## amorphous InGaZnO4 of low density (5.24 g/cm³), O atom (bonded to 2 In and 1 Ga; 3.48 Å from the defect) at interstitial H (charge -1; as H on metal; nearest metals Zn at 1.6 Å, Zn at 1.7 Å, Ga at 3.0 Å, In at 3.1 Å and Zn at 3.1 Å)
HSE06 on r²SCAN geometries results
remark: such values missed their lab check; a learned potential made the glass; usually not the lowest form at this charge; includes a lasting rearrangement of the glass
electric quadrupole coupling constant C_Q of the O-17 nucleus: 5.13 MHz

## low quartz (silicon dioxide), germanium–oxygen defect pair (Ge_Si–Oᵢ), charge +2, spin 1, about C1 symmetry, nucleus: O with 1 O at 1.22 Å and 1 Si at 1.93 Å, 1.22 Å from the atom with the most spin
r²SCAN on HSE06 geometries results
nuclear quadrupole coupling constant of ¹⁷O: -9.99 MHz
integrated spin magnetization in the atom's Voronoi volume: 0.710 electrons